DFT results

formula; space group; system; theory; result
Nb2WMoC4; Cm; -; rev-vdW-DF2; electronic DOS in a window of about ±0.2 eV centered on the Fermi energy 0.545 states/eV per atom
B1 indium phosphide; -; -; LDA; "electronic DOS in a window of about ±0.2 eV centered on the Fermi energy 0.554 states/eV per atom; average vF 7.560 10⁵ m/s"
trigonal CaRuNiO6 (calcium ruthenium nickel oxide); #149; -; PBEsol+SOC; "electronic DOS in a window of about ±0.2 eV centered on the Fermi energy 0.492 states/eV per atom; largest local spin magnetic moment μ_spin 1.080 Bohr magnetons; largest magnitude of the atomic orbital moment μL 0.062 Bohr magnetons"
B1 tantalum carbide; -; ε_biax = -0.5% in the (110) plane; r²SCAN; "electronic DOS in a window of about ±0.2 eV centered on the Fermi energy 0.297 states/eV per atom; average vF 10.01 10⁵ m/s; strain-induced change in total energy 1.124 meV atom⁻¹; half-trace of the in-plane stress tensor (compression negative) -3.362 GPa"